DFT results

## intermetallic FePt3Ni2 (space group P2/m), (001) in-plane biaxial strain of -1.6%
PBEsol results
maximum distance from Pt to its first-shell neighbors: 2.726 Å
strain perpendicular to the (001) plane: 1.307 %